First-principles data

Q: What does HSE06 give for a (110)-oriented film of Ta3MnRu2 (thickness: approx. 9 Å)?
A: The calculated electronic band gap is 0.00 eV.

Q: What does r2SCAN give for MgNi6As4 (P-6m2, #187)?
A: The DOS within ~0.4 eV of EF is 0.538 states/eV per atom.

Task: estimate the r²SCAN+D3(BJ) result for HfZrIrW3 (R3m).
Answer: DOS within ~0.4 eV of EF 0.724 states/eV per atom

Task: estimate the HSE12s result for Na2Fe2OSe2 (1 0 0) (I4/mmm, #139) (4.0 Å slab).
Answer: VBM depth below vacuum 4.26 eV